Computed values

Calculations on Lu-doped wurtzite GaN with Lu on 16.7% of cation sites (biaxially strained (-1%) (0001) film, single Ga₄₀Lu₈N₄₈ SQS, coherent polarization reversal through the layered hexagonal phase) with r2SCAN+rVV10 (remark: not checked against measurements) yield a polarisation switching barrier of 507.4 meV per formula unit, a reaction energy of polarization switching, E_final − E_initial, without dopant rearrangement of 2.0 meV per formula unit and a spontaneous polarization Ps (half the switched charge along c) of 127.7 μC/cm². With HSE06 ΔSCF on r2SCAN+rVV10 geometries, we obtain for a C atom (in C2H6In; bonded to 3 H and In; one of 2 alike) of reacted InMe3 (split into C2H6In (on F) and CH3 (on Al)) on F/a-Al₂O₃ at 7.2 F atoms nm⁻² (0.90 nm⁻² coverage) (remark: not checked against measurements; one small patch, and a learned potential made the glass; the surface is metastable, as it has a lower form; other products may be lower) a chemical shift ΔEb of the C 1s core level relative to C with 3 H and one In as bonded neighbours in an isolated In(CH3)3 molecule of 1.69 eV. With PW6B95-D3(BJ)//ωB97X-D3(BJ), we obtain for gaseous Mo(HCOO)(OH)F2 (remark: the singlet is spin-contaminated, so the true gap may be twice this) an ES − ET of 34.8 kJ/mol. Calculations on P42/nmc tetragonal Hf₀.₅Zr₀.₅O₂, Sr on 3.12% of cation sites, compensating O vacancies on 1.56% of O sites (epitaxial constraint: polar phase (111), biaxial strain -1%, orientation of lowest energy for this phase, 1 SQS, Zr₁₆Hf₁₅SrO₆₃) with DFT (LDA) (remark: the same calculation in r2SCAN+rVV10 missed its lab check; the tetragonal cell is distorted, and is tetragonal only on average) yield a mean static dielectric constant at fixed strain of 29.4, a strain-clamped static relative permittivity normal to the film, c axis at about 55° to the normal of 29.2, a smallest principal component of the clamped static dielectric tensor of 23.4, a second-largest principal static permittivity at constant strain of 30.4 and a greatest principal value of the static relative permittivity tensor at zero strain change of 34.5.